- amorphous In-Zn-O with In:Zn = 1:1, O atom (bonded to 2 In and 2 Zn; 3.62 Å from the defect) at an O vacancy with one H 2.0 Å away (charge -1; as H on metal; the missing O was bonded to 3 In and 1 Zn; the metals nearest to the vacant site are Zn at 1.5 Å, In at 2.0 Å, In at 2.3 Å, In at 2.8 Å and In at 3.0 Å): r2SCAN (remark: such values missed their lab check; a learned potential made the glass; it may ionize in a larger cell; metals trap two of the electrons, and in HSE06 such forms are almost never as stable as charge +1) ¹⁷O quadrupole coupling constant (C_Q) 4.31 MHz, EFG asymmetry parameter η 0.29
- amorphous SiO2 with 4.1 OH per nm², band of the rock of CH3 bonded to N (the 2nd highest in wavenumber of 4 such; one mode per cell) at the reacting site after the step O-H* + SiMe2(NMe2)2 → O-SiMe(NMe2)2* + CH4, 1.5 nm² cell: r²SCAN+rVV10 (remark: not checked against measurements; one small patch, and a learned potential made the glass; the product may have lower forms) I_IR per cell (E ⊥ surface) 23 km/mol
- ordered Hf0.5Zr0.5O2 [Pc], Al–N complex (Al_Hf–N_O), polar orthorhombic phase, Hf and Zr in alternate (001) planes, charge -1, spin 1/2, on the O site with 2 Hf and 1 Zr at a mean 2.11 Å, about C1 symmetry, nucleus: Zr with 6 O at 2.01 to 2.34 Å and 1 N at 2.25 Å, 2.25 Å from the atom with the most spin: PBEsol on HSE06 geometries (remark: this charge is never the stable one; the isotropic part lacks core polarization) ⁹¹Zr dipolar hyperfine term T (A∥ = a_iso + 2T) -1.08 MHz
- elementary step SiH3* → SiH2* + H* on the Si-terminated (210) surface of HfSi (cell with b < c < a): harmonic transition-state theory on rev-vdW-DF2 (remark: this method missed its lab check on barriers) base-10 logarithm of the forward reaction rate constant in s⁻¹ at 200 °C 11.2, base-10 logarithm of the forward reaction rate constant in s⁻¹ at 300 °C 11.6, base-10 logarithm of the forward reaction rate constant in s⁻¹ at 400 °C 11.8, log10(k_rev/s⁻¹) at 300 °C, per site at unit coverages 11.4
- Ga_Al near the a-Al2O3/a-InGa3Zn2O8 interface, 1.8 Å into the amorphous Al2O3 from interface 1, at a site bonded to 4 O, Fermi level at the VBM of amorphous InGa3Zn2O8, against α-Ga and fcc Al: r2SCAN (remark: one site in one model; not checked against measurements) defect formation energy E_f for q = 0 2.82 eV
- non-crystalline In–Ga–Zn oxide with [In]:[Ga]:[Zn] = 1:2:1, O atom (bonded to 2 Ga and 1 Zn; to 2 Ga and 2 Zn without the defect; 2.85 Å from the defect) at interstitial H (charge -1; as a hydroxyl; nearest metals Zn at 2.3 Å, Zn at 2.4 Å, Ga at 2.6 Å, Zn at 2.8 Å and Ga at 3.1 Å): r2SCAN (remark: not checked against measurements; a learned potential made the glass; metals trap two of the electrons, and in HSE06 such forms are almost never as stable as charge +1; without the cell's charged background, about 0.2 eV higher per unit of positive charge; with the core hole its sign may differ) initial-state chemical shift of the O 1s binding energy from its mean in the defect-free film -0.31 eV, initial-state ΔBE(O 1s) vs. the same atom without the defect -0.56 eV
- amorphous HfO2 with 6.7 OH groups/nm², C atom (in C6H17HfN2O; bonded to 2 H, N and C; 2.5 Å above the adsorbate-free surface's top heavy atom) of the adsorbed product of the step O-Hf(NEtMe)3* + H2O → O-Hf(NEtMe)2(OH)* + HNEtMe (earlier: Hf(NEtMe)4 binds at O-H and loses NEtMe as HNEtMe), surface concentration Γ = 0.84 nm⁻²: r²SCAN ΔSCF on r²SCAN+rVV10 geometries (remark: not checked against measurements; one small patch, and a learned potential made the glass; the product may have lower forms) C 1s binding energy shift relative to C bonded to 2 H, N and C in gas-phase Hf(NEtMe)4 -1.08 eV, initial-state part of the C 1s binding-energy shift relative to C bonded to 2 H, N and C in gaseous Hf(NEtMe)4 -0.36 eV, carbon 1s core-level shift, final-state component, relative to C bonded to 2 H, N and C in gaseous TEMAH -0.72 eV
- gaseous AlCl3(PMe3), name: trichloro(trimethylphosphine)aluminium: binary-encounter-Bethe (BEB) theory on G0W0 levels//ωB97X-D3(BJ) (remark: not checked against measurements) total electron ionization cross section at 100 eV 24.7 Å², total electron ionization cross section at 200 eV 18.9 Å², total electron ionization cross section at 500 eV 10.7 Å², total electron ionization cross section at 1000 eV 6.41 Å²